First-principles data

Within PBEsol+DMFT, CuInO3 in R3m is found to have a largest lasting moment of a d shell in the paramagnet of 0.117 μB, a largest instantaneous moment of a d shell of 0.906 μB and a mass enhancement of the quasiparticles of 1.234.

Within PBEsol+DMFT, a (110)-oriented surface of MoMnFeAl in F-43m, No. 216 (thickness t = 8.2 Å) is found to have a largest lasting moment of a d shell in the paramagnet of 2.571 μB and a largest instantaneous moment of a d shell of 3.014 μB.

Within PBEsol+DMFT, Fe3Pt2Ni5 in P4/mmm, No. 123 is found to have a largest lasting moment of a d shell in the paramagnet of 2.390 μB and a largest instantaneous moment of a d shell of 2.691 μB.

A (101)-oriented surface of HfTi3Mn2 in P4/mmm, No. 123 (thickness t = 8.6 Å) was studied in PBEsol+DMFT, where its largest lasting moment of a d shell in the paramagnet equals 2.964 μB and its largest instantaneous moment of a d shell equals 3.288 μB.

Within PBEsol+DMFT, Hf6CoGa2 in P-62m is found to have a largest lasting moment of a d shell in the paramagnet of 0.083 μB and a largest instantaneous moment of a d shell of 1.434 μB.

MgCoCrS4 in Imma, No. 74 was studied in PBEsol+DMFT, where its largest lasting moment of a d shell in the paramagnet equals 3.069 μB and its largest instantaneous moment of a d shell equals 3.287 μB.

Within PBEsol+DMFT, Au substituting for Cu in CuAsO4 in I-4 (1 in 4) is found to have a largest lasting moment of a d shell in the paramagnet of 0.030 μB and a largest instantaneous moment of a d shell of 0.826 μB.

A slab cut parallel to the (010) plane of Sr2FeTaO6 (approximately 11 Å thick) was studied in PBEsol+DMFT (remark: not the ground state), where its largest lasting moment of a d shell in the paramagnet equals 4.695 μB and its largest instantaneous moment of a d shell equals 4.724 μB.

Within PBEsol+DMFT, a slab cut parallel to the (100) plane of Co3Ga (approximately 7 Å thick) is found to have a largest lasting moment of a d shell in the paramagnet of 1.417 μB, a largest instantaneous moment of a d shell of 1.793 μB and a mass enhancement of the quasiparticles of 3.131.

Cl substituting for O in Ba2FeNbO6 in Fm-3m (1 in 24) was studied in PBEsol+DMFT (remark: not the ground state), where its largest lasting moment of a d shell in the paramagnet equals 4.722 μB and its largest instantaneous moment of a d shell equals 4.749 μB.

Within PBEsol+DMFT, W replacing Ca (W_Ca) in infinite-layer CaCuO2 (doped with 25% tungsten) is found to have a largest lasting moment of a d shell in the paramagnet of 0.000 μB and a largest instantaneous moment of a d shell of 0.258 μB.

K2NiF4-type Sr2VO4 was studied in PBEsol+DMFT, where its largest lasting moment of a d shell in the paramagnet equals 0.684 μB and its largest instantaneous moment of a d shell equals 1.575 μB.

Within PBEsol+DMFT, Cu2BiO4 in I41/a, No. 88 is found to have a largest lasting moment of a d shell in the paramagnet of 0.321 μB, a largest instantaneous moment of a d shell of 0.865 μB and a mass enhancement of the quasiparticles of 1.969.

Within PBEsol+DMFT, TiTa3W2N6 in P3m1, No. 156 is found to have a largest lasting moment of a d shell in the paramagnet of 0.198 μB and a largest instantaneous moment of a d shell of 1.403 μB.

Within PBEsol+DMFT, a (001)-oriented surface of MnAlSi in P4/nmm, No. 129 (thickness t = 11.4 Å) is found to have a largest lasting moment of a d shell in the paramagnet of 1.525 μB, a largest instantaneous moment of a d shell of 2.346 μB and a mass enhancement of the quasiparticles of 3.206.

MgCr5Se8 in I-4m2 was studied in PBEsol+DMFT, where its largest lasting moment of a d shell in the paramagnet equals 4.120 μB and its largest instantaneous moment of a d shell equals 4.237 μB.

Al replacing O (Al_O) (site 1 of 3) in gamma-trititanium pentoxide (substituted fraction x = 1/20) was studied in PBEsol+DMFT, where its largest lasting moment of a d shell in the paramagnet equals 0.658 μB and its largest instantaneous moment of a d shell equals 1.575 μB.

Within PBEsol+DMFT, Y2PdAg in P4/mmm, No. 123 is found to have a largest lasting moment of a d shell in the paramagnet of 0.007 μB, a largest instantaneous moment of a d shell of 0.747 μB and a mass enhancement of the quasiparticles of 1.004.

Co replacing Al (Co_Al) (site 3 of 3) in FeAl6 in Cmcm, No. 63 (substituted fraction x = 1/24) was studied in PBEsol+DMFT, where its largest lasting moment of a d shell in the paramagnet equals 0.276 μB and its largest instantaneous moment of a d shell equals 1.633 μB.

TaMnPt2 in P4/mmm, No. 123 was studied in PBEsol+DMFT, where its largest lasting moment of a d shell in the paramagnet equals 2.105 μB and its largest instantaneous moment of a d shell equals 2.751 μB.

Within PBEsol+DMFT, CrPt7 in P-1 is found to have a largest lasting moment of a d shell in the paramagnet of 2.623 μB and a largest instantaneous moment of a d shell of 3.148 μB.

Re replacing Mn (Re_Mn) in ScHfMn4 in F-43m, No. 216 (substituted fraction x = 1/16) was studied in PBEsol+DMFT, where its largest lasting moment of a d shell in the paramagnet equals 0.836 μB and its largest instantaneous moment of a d shell equals 2.188 μB.

Within PBEsol+DMFT, L12 TaCo3 in Pm-3m, No. 221 is found to have a largest lasting moment of a d shell in the paramagnet of 0.213 μB and a largest instantaneous moment of a d shell of 1.439 μB.

Within PBEsol+DMFT, Mg replacing Si (Mg_Si) in C54 titanium disilicide in Fddd, No. 70 (substituted fraction x = 1/24) is found to have a largest lasting moment of a d shell in the paramagnet of 0.130 μB and a largest instantaneous moment of a d shell of 1.658 μB.